DFT results

- AsGa2In2P3 (Cc, no. 9): r²SCAN formation energy -0.40 eV/atom
- BeTl2SnTe4 (Fmm2): GGA-PBEsol formation energy -0.20 eV/atom
- La4Ni8AgPdSb6 (I-42m): r²SCAN formation energy -0.70 eV/atom
- CdPbSe4Zn2 (P3m1, no. 156): GGA-PBEsol formation energy -0.49 eV/atom
- Mo3Se7Te3Ti2 (P3m1, no. 156): r2SCAN+rVV10 formation energy -0.68 eV/atom
- Hf3Ni4Ti3Zn2 (I4mm, no. 107), I4mm-ordered, unlike-pair fraction 44%: PET-OMat-S (machine-learned potential) formation energy -0.30 eV/atom
- AsGa2In3Sb4 (Imm2, no. 44): PET-MAD-S 1.6 (machine-learned potential) formation energy -0.24 eV/atom
- HfO5PbSi (C2/c, no. 15): r²SCAN formation energy -2.95 eV/atom
- Sn3Te4Zn (R-3m, no. 166): GGA-PBEsol formation energy -0.24 eV/atom
- AsCa3Cd2P3 (Cm, no. 8): WC (remark: doubtful: it includes the strain energy of another functional's geometry) formation energy -0.79 eV/atom
- CaZnTi4O8 (Amm2): HSE06 formation energy -2.78 eV/atom
- Pd3S3SeTe2 (P3m1, no. 156): SCAN (remark: doubtful: it includes the strain energy of another functional's geometry) formation energy -0.29 eV/atom
- C10H12As2O4 (P-1): r2SCAN+D4 (remark: doubtful: it includes the strain energy of another functional's geometry) formation energy -0.25 eV/atom
- Te6TiWZr (P-31m, no. 162): rev-vdW-DF2 formation energy -0.47 eV/atom
- IrO6PRb (P312, no. 149): r²SCAN formation energy -1.48 eV/atom
- Mo2Te6W (C2/m, no. 12): optB88-vdW (remark: doubtful: it includes the strain energy of another functional's geometry) formation energy 0.01 eV/atom